Computed values

rock-salt indium nitride, on the lattice of ZrN / MACE-MPA-0 (machine-learned potential) / shear modulus (Hill average) 117.8 GPa / Young's modulus (Hill average) 303.6 GPa / elastic constant C11 386.0 GPa / elastic constant C12 166.4 GPa / elastic constant C44 123.5 GPa / Poisson's ratio (Hill average) 0.289
Bi<sub>2</sub>FeO<sub>6</sub>Ru (R3), +1% biaxial strain in the (0001) plane / PBE / net moment 0.4 μB/atom
C14 HfFe2 (P63/mmc), on the lattice of TiFe2 / PBEsol / calculated band gap 0.0 eV
CdHgSTe (P3m1), +1.6% biaxial strain in the (0001) plane / r2SCAN (remark: without LO-TO splitting) / top optical phonon 252 cm-1
Hg3ZnTe4 (P-4m2), +2.4% biaxial strain in the (001) plane / LDA (remark: without LO-TO splitting) / top optical phonon 166 cm-1
CdO<sub>2</sub>Zn (P3m1) / PBE0 / calculated smallest direct gap 1.920 eV
AsGaInP (P3m1), +2.25% uniaxial strain along [0001] / PBE (remark: without LO-TO splitting) / top optical phonon 314 cm-1
Ge<sub>3</sub>N<sub>8</sub>Si<sub>3</sub> (P-6), +1.5% biaxial strain in the (0001) plane, other dimensions held / HSE06@PBE / calculated smallest direct gap 4.094 eV